Calculated properties

HSE06 ΔSCF on r2SCAN+rVV10 geometries predicts that a C atom (in C6H19HfN3; bonded to 3 H and N; C-N 1.47 Å; one of 2 alike) of reacted Hf(NMe2)4 (split into C6H19HfN3 (with H from the slab, on Hf and O) and C2H7N (with H from the slab, with no bond to the surface)) on hydroxylated monoclinic HfO2(-111) slab carrying 2.3 terminal OH groups, 2.3 bridging OH groups and 2.3 H2O molecules per square nanometer of surface (at a coverage of 0.76/nm²) (remark: not checked against measurements; other products may be lower) has a C 1s core-level shift (CLS) vs. C bonded to 3 H and N in gas-phase TDMAH, averaged over 8 such atoms of 0.39 eV. r2SCAN ΔSCF on r2SCAN+rVV10 geometries gives a C atom (bonded to 2 H, C and S) of intact adsorbed EtSH on AlN(0001), with three F for every four top Al atoms (coverage 1.00 per nm²) (remark: not checked against measurements; the slab has an unscreened polarization field; a bond of the surface opens) a C 1s binding energy shift referenced to C bonded to 2 H, C and S in gaseous ethanethiol of 0.31 eV, an initial-state part of the C 1s shift (relative to C bonded to 2 H, C and S in gaseous EtSH) of 1.63 eV and a final-state (screening) part of the C 1s shift (relative to C bonded to 2 H, C and S in gaseous EtSH) of -1.32 eV. r2SCAN ΔSCF on r2SCAN+rVV10 geometries gives a C atom (bonded to 2 H, N and C; one of 2 alike) of intact adsorbed HNEt2 on adsorbate-free Ru (0001) facet (at a coverage of 0.99/nm²) (remark: not checked against measurements) a core-level C 1s binding-energy shift (relative to C bonded to 2 H, N and C in gaseous HNEt2, after adding the adsorbate-free surface's work function) of -0.60 eV, an initial-state part of the C 1s shift (relative to C bonded to 2 H, N and C in gaseous HNEt2, after adding the adsorbate-free surface's work function) of 1.89 eV and a final-state (screening) part of the C 1s shift (relative to C bonded to 2 H, N and C in gaseous HNEt2, after adding the adsorbate-free surface's work function) of -2.49 eV. r2SCAN ΔSCF on r2SCAN+rVV10 geometries predicts that a C atom (in C12H31GaN3; bonded to 2 H, N and C; C-N 1.47 Å, C-C 1.52 Å; one of 4 alike) of reacted Ga(NEt2)3 (turned into C12H31GaN3 (with H from the slab, on O)) on α-cristobalite SiO2(101) surface with 4.9 single silanol groups per nm² (at a coverage of 0.61/nm²) (remark: not checked against measurements; other products may be lower) has a core-level C 1s binding-energy shift (relative to C bonded to 2 H, N and C in gaseous Ga(NEt2)3) of 0.17 eV, an initial-state part of the C 1s shift (relative to C bonded to 2 H, N and C in gaseous Ga(NEt2)3) of 0.79 eV and a final-state (screening) part of the C 1s shift (relative to C bonded to 2 H, N and C in gaseous Ga(NEt2)3) of -0.62 eV. r2SCAN ΔSCF on r2SCAN+rVV10 geometries predicts that a C atom (bonded to 3 H and C; 2.3 Å above the adsorbate-free surface's top heavy atom) of intact adsorbed AlEt3 on clean m-ZrO2(-111) (at a coverage of 0.75/nm²) (remark: not checked against measurements) has a C 1s core-level shift with respect to C bound to 3 H and one C in gas-phase triethylaluminum of -1.14 eV, a ΔE_IS(C 1s) vs. C bonded to 3 H and C in gaseous AlEt3 of 0.01 eV and a final-state component of the C 1s core-level shift (CLS) vs. C bonded to 3 H and C in gas-phase triethylaluminum of -1.15 eV. HSE06 ΔSCF on r2SCAN+rVV10 geometries predicts that a C atom (in a molecule with no bond to the surface; bonded to H and 2 C) of intact adsorbed 2,2,6,6-tetramethyl-3,5-heptanedione (enol) on hydroxylated (0001) surface of α-Al2O3 with a bridging OH density of 15.3 nm⁻² (at a coverage of 0.73/nm²) (remark: not checked against measurements) has a core-level C 1s binding-energy shift (relative to C bonded to H and 2 C in gaseous Hthd) of -0.32 eV. PBEsol ΔSCF on r2SCAN+rVV10 geometries predicts that a C atom (bonded to 2 H, N and C; C-N 1.50 Å, C-C 1.52 Å) of intact adsorbed Zr(NEtMe)4 on bare β-Si3N4(0001) (coverage 0.67 per nm²) (remark: not checked against measurements; the surface is metastable, as it has a lower form; partly dissociated, with a bond stretched by over 18%) has a C 1s XPS binding-energy shift from gaseous TEMAZ C bonded to 2 H, N and C of -0.15 eV. PBEsol ΔSCF on r2SCAN+rVV10 geometries gives a C atom (in C5H15N2Si; bonded to 3 H and N; one of 4 alike) of reacted SiMe2(NMe2)2 (split into C5H15N2Si (on W) and CH3 (on W)) on adsorbate-free W (110) facet (at a coverage of 0.88/nm²) (remark: not checked against measurements; other products may be lower; the hole is probably overscreened in this small cell; a charge-transfer final state, so the main line may lie higher) a vacuum-referenced C 1s binding-energy shift (work function of the adsorbate-free surface added) vs. gas-phase SiMe2(NMe2)2 (C bonded to 3 H and N) of -0.05 eV.